rearranged bare monoclinic ZrO₂(001) after adsorption of 0.9 HBr/nm², simulation cell with a 1.07 nm² cross-section parallel to the surface
functional: r2SCAN+rVV10
highest occupied state of the slab's upper half relative to the vacuum level: -7.67 eV
CBM of the slab's upper half vs. vacuum: -3.26 eV

GaN(10-10), with one OH on each top Ga and one H on each top N, after replacing 1.0 OH per nm² by Cl, 0.99 nm² cell
functional: HSE06//r2SCAN+rVV10
highest occupied state of the slab's upper half relative to the vacuum level: -7.36 eV
CBM of the slab's upper half vs. vacuum: -3.53 eV

Si(111) surface, reconstructed (2×2) with adatoms and rest atoms and initially bare, after adsorbing 3.9 HCl per square nanometre, simulation cell with a 1.53 nm² cross-section parallel to the surface
functional: HSE06//r2SCAN+rVV10
remark: a rebuilt layer, which a real surface needn't reach; r2SCAN+rVV10 missed its lab check on level shifts
highest occupied state of the slab's upper half relative to the vacuum level: -5.75 eV
CBM of the slab's upper half vs. vacuum: -4.07 eV